{"compound": "amorphous InGaZnO4 with a low mass density of 5.53 g cm⁻³", "system": "O atom (neighbours Ga at 1.85 Å (which has 5 O), Ga at 1.87 Å (4 O), In at 2.19 Å (5 O)), quenched, defect-free, sample ID 5, 1 eV broadening applied, energy calibrant: measured ZnO peak", "method": "r2SCAN with half a core hole", "remark": "not checked against measurements; a learned potential made the glass", "σ_peak (O K-edge absorption, 1st of 4 peaks) [Mb]": 0.94, "σ_abs at O K-edge peak 2 of 4 [Mb]": 1.13, "O K-edge XAS peak height (absolute cross section, 3rd of 4 peaks) [Mb]": 0.73, "maximum cross-section of the 4th of 4 peaks in the O K-edge absorption spectrum [Mb]": 0.59}
{"compound": "amorphous In-Ga-Zn oxide (In:Ga:Zn = 2:1:3)", "system": "O atom (neighbours Zn at 1.90 Å (which has 4 O), Zn at 1.92 Å (4 O), Zn at 1.99 Å (4 O), In at 2.19 Å (5 O)), defect-free, quenched sample 7, 1 eV broadening, energy scale calibrated to ZnO's measured peak", "method": "r2SCAN with half a core hole", "remark": "not checked against measurements; a learned potential made the glass", "O K-edge peak absorption cross section (single peak) [Mb]": 1.30}
{"compound": "amorphous indium gallium oxide with an atomic In:Ga ratio of 1:2", "system": "O atom (neighbours Ga at 1.91 Å (which has 5 O), In at 2.14 Å (5 O), In at 2.16 Å (5 O)), quenched, defect-free, sample ID 5, 1 eV broadening applied, energy calibrant: measured ZnO peak", "method": "r2SCAN with a full core hole", "remark": "not checked against measurements; a learned potential made the glass", "σ_peak (O K-edge absorption, 1st of 2 peaks) [Mb]": 0.97, "σ_abs at O K-edge peak 2 of 2 [Mb]": 0.90}
{"compound": "amorphous phase of In-Ga-Zn-O with 3:2:1 cation stoichiometry", "system": "O atom (of a hydroxyl; neighbours Ga at 2.04 Å (which has 5 O), In at 2.22 Å (6 O), In at 2.41 Å (6 O); H at 0.972 Å; 0.97 Å from the defect) at interstitial H (charge +1; as a hydroxyl; nearest metals Ga at 2.5 Å, In at 2.6 Å, In at 2.8 Å, In at 3.1 Å and In at 3.3 Å), broadening width 1 eV, energies corrected to reproduce the experimental peak in ZnO", "method": "r2SCAN with half a core hole", "remark": "not checked against measurements; a learned potential made the glass", "σ_peak (O K-edge absorption, 1st of 3 peaks) [Mb]": 1.22, "σ_abs at O K-edge peak 2 of 3 [Mb]": 1.14, "O K-edge XAS peak height (absolute cross section, 3rd of 3 peaks) [Mb]": 0.95}
{"compound": "amorphous indium zinc oxide with an atomic In:Zn ratio of 2:1", "system": "O atom (neighbours Zn at 1.94 Å (which has 4 O), In at 2.15 Å (6 O), In at 2.19 Å (6 O), In at 2.42 Å (6 O)), quenched, defect-free, sample ID 1, 1 eV broadening applied, energy calibrant: measured ZnO peak", "method": "r2SCAN with half a core hole", "remark": "not checked against measurements; a learned potential made the glass", "σ_peak (O K-edge absorption, 1st of 3 peaks) [Mb]": 1.09, "σ_abs at O K-edge peak 2 of 3 [Mb]": 1.10, "O K-edge XAS peak height (absolute cross section, 3rd of 3 peaks) [Mb]": 0.37}
{"compound": "amorphous gallium zinc oxide with an atomic Ga:Zn ratio of 1:1", "system": "O atom (neighbours Zn at 1.86 Å (which has 5 O), Ga at 1.88 Å (5 O), Zn at 1.94 Å (5 O)), quenched, defect-free, sample ID 8, 1 eV broadening applied, energy calibrant: measured ZnO peak", "method": "r2SCAN with half a core hole", "remark": "not checked against measurements; a learned potential made the glass", "σ_peak (O K-edge absorption, 1st of 2 peaks) [Mb]": 1.12, "σ_abs at O K-edge peak 2 of 2 [Mb]": 0.51}
{"compound": "amorphous phase of In-Ga-Zn-O with 1:2:1 cation stoichiometry", "system": "O atom (neighbours Ga at 1.90 Å (which has 4 O), Ga at 1.94 Å (4 O), Zn at 2.11 Å (4 O), In at 2.39 Å (5 O)), quenched, defect-free, sample ID 6, 1 eV broadening applied, energy calibrant: measured ZnO peak", "method": "LAK with a full core hole on r2SCAN geometries", "remark": "not checked against measurements; a learned potential made the glass", "σ_peak (O K-edge absorption, 1st of 2 peaks) [Mb]": 1.46, "σ_abs at O K-edge peak 2 of 2 [Mb]": 0.98}
{"compound": "amorphous In-Ga oxide (In:Ga = 2:1)", "system": "O atom (neighbours Ga at 1.88 Å (which has 4 O), In at 2.13 Å (5 O), In at 2.23 Å (5 O), In at 2.53 Å (6 O); 1.82 Å from the defect) at an O vacancy (charge +2; the missing O was bonded to 1 In and 2 Ga; nearest metals Ga at 2.1 Å, Ga at 2.2 Å, In at 2.3 Å, Ga at 3.2 Å and In at 3.5 Å), 1 eV broadening, energy scale calibrated to ZnO's measured peak", "method": "r2SCAN with a full core hole", "remark": "not checked against measurements; a learned potential made the glass", "σ_peak (O K-edge absorption, 1st of 2 peaks) [Mb]": 1.60, "σ_abs at O K-edge peak 2 of 2 [Mb]": 0.70}
{"compound": "amorphous In-Ga-Zn oxide (In:Ga:Zn = 3:1:1)", "system": "O atom (neighbours Ga at 1.89 Å (which has 4 O), In at 2.17 Å (6 O), In at 2.20 Å (6 O), In at 2.29 Å (5 O)), defect-free, quenched sample 6, 1 eV broadening, energy scale calibrated to ZnO's measured peak", "method": "r2SCAN with a full core hole", "remark": "not checked against measurements; a learned potential made the glass", "σ_peak (O K-edge absorption, 1st of 3 peaks) [Mb]": 0.87, "σ_abs at O K-edge peak 2 of 3 [Mb]": 1.02, "O K-edge XAS peak height (absolute cross section, 3rd of 3 peaks) [Mb]": 0.46}
{"compound": "amorphous phase of In-Ga-Zn-O with 1:4:1 cation stoichiometry", "system": "O atom (neighbours Zn at 1.88 Å (which has 4 O), Ga at 1.88 Å (4 O), Ga at 1.90 Å (5 O); 2.03 Å from the defect) at an O vacancy (charge +2; the missing O was bonded to 1 In, 2 Ga and 1 Zn; nearest metals Ga at 1.9 Å, Zn at 2.2 Å, In at 2.3 Å, Ga at 2.4 Å and Ga at 3.5 Å), broadening width 1 eV, energies corrected to reproduce the experimental peak in ZnO", "method": "LAK with a full core hole on r2SCAN geometries", "remark": "not checked against measurements; a learned potential made the glass; includes a lasting rearrangement of the glass", "σ_peak (O K-edge absorption, 1st of 3 peaks) [Mb]": 1.22, "σ_abs at O K-edge peak 2 of 3 [Mb]": 0.71, "O K-edge XAS peak height (absolute cross section, 3rd of 3 peaks) [Mb]": 0.52}
{"compound": "amorphous In-Ga oxide (In:Ga = 1:5)", "system": "O atom (of a hydroxyl; neighbours Ga at 1.86 Å (which has 5 O), In at 2.26 Å (6 O); H at 0.982 Å; 0.98 Å from the defect) at interstitial H (charge +1; as a hydroxyl; nearest metals Ga at 2.3 Å, Ga at 2.5 Å, Ga at 2.7 Å, In at 2.9 Å and In at 3.1 Å), 1 eV broadening, energy scale calibrated to ZnO's measured peak", "method": "LAK with a full core hole on r2SCAN geometries", "remark": "not checked against measurements; a learned potential made the glass", "O K-edge peak absorption cross section (single peak) [Mb]": 1.05}
{"compound": "amorphous In-Zn oxide (In:Zn = 1:3)", "system": "O atom (neighbours Zn at 2.02 Å (which has 4 O), Zn at 2.03 Å (4 O), In at 2.20 Å (5 O), In at 2.24 Å (6 O)), defect-free, quenched sample 6, 1 eV broadening, energy scale calibrated to ZnO's measured peak", "method": "r2SCAN with half a core hole", "remark": "not checked against measurements; a learned potential made the glass", "σ_peak (O K-edge absorption, 1st of 4 peaks) [Mb]": 0.94, "σ_abs at O K-edge peak 2 of 4 [Mb]": 0.96, "O K-edge XAS peak height (absolute cross section, 3rd of 4 peaks) [Mb]": 0.83, "maximum cross-section of the 4th of 4 peaks in the O K-edge absorption spectrum [Mb]": 0.49}
{"compound": "amorphous phase of In-Ga-Zn-O with 3:1:2 cation stoichiometry", "system": "O atom (neighbours Zn at 1.98 Å (which has 4 O), Zn at 2.08 Å (4 O), In at 2.14 Å (6 O), In at 2.16 Å (6 O)), quenched, defect-free, sample ID 6, 1 eV broadening applied, energy calibrant: measured ZnO peak", "method": "r2SCAN with half a core hole", "remark": "not checked against measurements; a learned potential made the glass", "σ_peak (O K-edge absorption, 1st of 3 peaks) [Mb]": 0.82, "σ_abs at O K-edge peak 2 of 3 [Mb]": 1.07, "O K-edge XAS peak height (absolute cross section, 3rd of 3 peaks) [Mb]": 0.99}
{"compound": "amorphous In-Ga-Zn oxide (In:Ga:Zn = 1:3:6)", "system": "O atom (of a hydroxyl; neighbours Zn at 1.96 Å (which has 4 O), In at 2.03 Å (4 O); H at 0.993 Å; 0.99 Å from the defect) at interstitial H (charge +1; as a hydroxyl; nearest metals Zn at 2.5 Å, Ga at 2.7 Å, In at 2.8 Å, Zn at 3.0 Å and Zn at 3.1 Å), 1 eV broadening, energy scale calibrated to ZnO's measured peak", "method": "r2SCAN with a full core hole", "remark": "not checked against measurements; a learned potential made the glass", "σ_peak (O K-edge absorption, 1st of 2 peaks) [Mb]": 1.28, "σ_abs at O K-edge peak 2 of 2 [Mb]": 0.50}
{"compound": "amorphous gallium zinc oxide with an atomic Ga:Zn ratio of 1:2", "system": "O atom (neighbours Ga at 1.88 Å (which has 4 O), Ga at 1.88 Å (4 O), Zn at 1.95 Å (4 O)), quenched, defect-free, sample ID 5, 1 eV broadening applied, energy calibrant: measured ZnO peak", "method": "r2SCAN with a full core hole", "remark": "not checked against measurements; a learned potential made the glass", "σ_peak (O K-edge absorption, 1st of 4 peaks) [Mb]": 1.40, "σ_abs at O K-edge peak 2 of 4 [Mb]": 0.70, "O K-edge XAS peak height (absolute cross section, 3rd of 4 peaks) [Mb]": 0.69, "maximum cross-section of the 4th of 4 peaks in the O K-edge absorption spectrum [Mb]": 0.55}
{"compound": "amorphous gallium zinc oxide with an atomic Ga:Zn ratio of 2:1", "system": "O atom (neighbours Ga at 1.86 Å (which has 4 O), Ga at 1.87 Å (4 O), Ga at 1.90 Å (5 O)), quenched, defect-free, sample ID 6, 1 eV broadening applied, energy calibrant: measured ZnO peak", "method": "LAK with a full core hole on r2SCAN geometries", "remark": "not checked against measurements; a learned potential made the glass", "σ_peak (O K-edge absorption, 1st of 2 peaks) [Mb]": 1.21, "σ_abs at O K-edge peak 2 of 2 [Mb]": 0.94}
{"compound": "amorphous In-Ga-Zn oxide (In:Ga:Zn = 2:3:1)", "system": "O atom (neighbours Ga at 1.80 Å (which has 5 O), In at 2.04 Å (6 O), Zn at 2.13 Å (6 O)), defect-free, quenched sample 1, 1 eV broadening, energy scale calibrated to ZnO's measured peak", "method": "r2SCAN with a full core hole", "remark": "not checked against measurements; a learned potential made the glass", "σ_peak (O K-edge absorption, 1st of 4 peaks) [Mb]": 1.03, "σ_abs at O K-edge peak 2 of 4 [Mb]": 0.83, "O K-edge XAS peak height (absolute cross section, 3rd of 4 peaks) [Mb]": 0.69, "maximum cross-section of the 4th of 4 peaks in the O K-edge absorption spectrum [Mb]": 0.42}
{"compound": "amorphous indium gallium oxide with an atomic In:Ga ratio of 3:1", "system": "O atom (neighbours Ga at 1.82 Å (which has 5 O), Ga at 1.96 Å (6 O), In at 2.13 Å (6 O), In at 2.38 Å (6 O)), quenched, defect-free, sample ID 8, 1 eV broadening applied, energy calibrant: measured ZnO peak", "method": "r2SCAN with half a core hole", "remark": "not checked against measurements; a learned potential made the glass", "σ_peak (O K-edge absorption, 1st of 3 peaks) [Mb]": 0.83, "σ_abs at O K-edge peak 2 of 3 [Mb]": 1.08, "O K-edge XAS peak height (absolute cross section, 3rd of 3 peaks) [Mb]": 0.94}
{"compound": "Ga2O3 (amorphous)", "system": "O atom (neighbours Ga at 1.80 Å (which has 4 O), Ga at 1.83 Å (4 O), Ga at 1.92 Å (5 O)), quenched, defect-free, sample ID 5, 1 eV broadening applied, energy calibrant: measured ZnO peak", "method": "r2SCAN with a full core hole", "remark": "not checked against measurements; a learned potential made the glass", "σ_peak (O K-edge absorption, 1st of 4 peaks) [Mb]": 1.12, "σ_abs at O K-edge peak 2 of 4 [Mb]": 0.87, "O K-edge XAS peak height (absolute cross section, 3rd of 4 peaks) [Mb]": 0.93, "maximum cross-section of the 4th of 4 peaks in the O K-edge absorption spectrum [Mb]": 0.47}